Crystal	Symmetry	System	Method	Result
Fe₃Co₃Ni₂	P4mm	cell parameters taken from Fe₃Co₃Pt₂	PBEsol+DMFT	maximum dynamically screened moment of a d shell in the paramagnetic state 2.545 μB; largest instantaneous d-shell magnetic moment 2.768 μB
Zn₂CrO₄	C2/c	cell parameters taken from Zn₂WO₄	PBEsol+DMFT	maximum dynamically screened moment of a d shell in the paramagnetic state 1.844 μB; largest instantaneous d-shell magnetic moment 2.208 μB
V3Hf3GeSi2	P-62m	-	PBEsol+DMFT	maximum dynamically screened moment of a d shell in the paramagnetic state 0.388 μB; largest instantaneous d-shell magnetic moment 1.925 μB; quasiparticle mass enhancement 1.334
TaV₃B₄	Cm	Cm configuration	PBEsol+DMFT	maximum dynamically screened moment of a d shell in the paramagnetic state 0.074 μB; largest instantaneous d-shell magnetic moment 1.781 μB; quasiparticle mass enhancement 1.162
Nb₄V₄Ru₄Al₃Ga	P-43m	-	PBEsol+DMFT	maximum dynamically screened moment of a d shell in the paramagnetic state 2.393 μB; largest instantaneous d-shell magnetic moment 2.790 μB
NiZnC₄N₄	P4₂/mcm	at p = 6 GPa	PBEsol+DMFT	maximum dynamically screened moment of a d shell in the paramagnetic state 0.000 μB; largest instantaneous d-shell magnetic moment 0.915 μB
SrRh₂O₆	P-31m	-	PBEsol+DMFT	maximum dynamically screened moment of a d shell in the paramagnetic state 0.479 μB; largest instantaneous d-shell magnetic moment 1.544 μB; quasiparticle mass enhancement 1.339
WNi7	Fm-3m	-	PBEsol+DMFT	maximum dynamically screened moment of a d shell in the paramagnetic state 0.468 μB; largest instantaneous d-shell magnetic moment 1.038 μB; quasiparticle mass enhancement 1.911
AgMnTe2	Cm	-	PBEsol+DMFT	maximum dynamically screened moment of a d shell in the paramagnetic state 4.435 μB; largest instantaneous d-shell magnetic moment 4.509 μB
Ni4Pd3	I4/mmm	-	PBEsol+DMFT	maximum dynamically screened moment of a d shell in the paramagnetic state 0.528 μB; largest instantaneous d-shell magnetic moment 1.057 μB; quasiparticle mass enhancement 2.598
MnCr₂PbSe₆	R3	-	PBEsol+DMFT	maximum dynamically screened moment of a d shell in the paramagnetic state 3.605 μB; largest instantaneous d-shell magnetic moment 3.777 μB
MnAgIn₂Te₄	I-42m	-	PBEsol+DMFT	maximum dynamically screened moment of a d shell in the paramagnetic state 3.934 μB; largest instantaneous d-shell magnetic moment 3.998 μB
Rb₂PdPtO₄	C2	C2 configuration	PBEsol+DMFT	maximum dynamically screened moment of a d shell in the paramagnetic state 0.063 μB; largest instantaneous d-shell magnetic moment 0.872 μB; quasiparticle mass enhancement 1.009
Ti₂Ag₃	P4/nmm	-	PBEsol+DMFT	maximum dynamically screened moment of a d shell in the paramagnetic state 0.629 μB; largest instantaneous d-shell magnetic moment 1.786 μB; quasiparticle mass enhancement 1.637
Ti₂S	P6₃/mmc	cell parameters taken from Hf₂S	PBEsol+DMFT	maximum dynamically screened moment of a d shell in the paramagnetic state 0.210 μB; largest instantaneous d-shell magnetic moment 1.654 μB; quasiparticle mass enhancement 1.300
Ca₂V₂N₃	C2/m	cell parameters taken from Ca₂Fe₂N₃	PBEsol+DMFT	maximum dynamically screened moment of a d shell in the paramagnetic state 0.156 μB; largest instantaneous d-shell magnetic moment 1.721 μB; quasiparticle mass enhancement 1.214
YRh₂AlGe	P4/nmm	-	PBEsol+DMFT	maximum dynamically screened moment of a d shell in the paramagnetic state 0.031 μB; largest instantaneous d-shell magnetic moment 1.195 μB; quasiparticle mass enhancement 1.038
Mn₆NiBi₂	P-62m	biaxially strained by -3% in the (10-10) plane	PBEsol+DMFT	maximum dynamically screened moment of a d shell in the paramagnetic state 3.726 μB; largest instantaneous d-shell magnetic moment 3.826 μB
V₃AlN	Cmcm	-	PBEsol+DMFT	maximum dynamically screened moment of a d shell in the paramagnetic state 0.268 μB; largest instantaneous d-shell magnetic moment 1.873 μB; quasiparticle mass enhancement 1.373
Ta4Rh	I4/m	-	PBEsol+DMFT	maximum dynamically screened moment of a d shell in the paramagnetic state 0.031 μB; largest instantaneous d-shell magnetic moment 1.273 μB; quasiparticle mass enhancement 1.018
TaTi2	Fd-3m	-	PBEsol+DMFT	maximum dynamically screened moment of a d shell in the paramagnetic state 0.324 μB; largest instantaneous d-shell magnetic moment 1.664 μB; quasiparticle mass enhancement 1.198
HfZrV2Se8	P2/m	at 1 GPa	PBEsol+DMFT	maximum dynamically screened moment of a d shell in the paramagnetic state 1.021 μB; largest instantaneous d-shell magnetic moment 2.008 μB; quasiparticle mass enhancement 1.956
C₁₀H₁₀Br₂N₂Pd	C2/m	biaxially strained by -1% in the (100) plane	PBEsol+DMFT	maximum dynamically screened moment of a d shell in the paramagnetic state 0.017 μB; largest instantaneous d-shell magnetic moment 0.819 μB
VPd₅	Cmmm	biaxially strained by -1.6% in the (100) plane	PBEsol+DMFT	maximum dynamically screened moment of a d shell in the paramagnetic state 1.092 μB; largest instantaneous d-shell magnetic moment 2.164 μB; quasiparticle mass enhancement 1.680